Calculated properties

(CH3)2NNH2(ads) → CH3N(CH2)NH2(ads) + H(ads) on Ru(0001) with 1.3 nm⁻² of preadsorbed hexafluoroacetylacetonate, 1.59 nm² cell, hfac: hexafluoroacetylacetonate by r²SCAN+rVV10//rev-vdW-DF2 (remark: the same calculation in rev-vdW-DF2 missed its lab check on clean surfaces' barriers; any barrier to entering the layer is left out) -> transition-state level on the energy profile, with the gas-phase reactant as zero -2.14 eV